Simulation summary

formula, space group, system, functional, result
CdPt5P, P4/mmm, -, HSE12, density of states within about 0.2 eV of the Fermi energy 0.272 states/eV per atom
ScPt2Al, P6_3/mmc, cell parameters taken from ScPt2Sn, hybrid DFT (HSE06), calculated bandgap energy 0.00 eV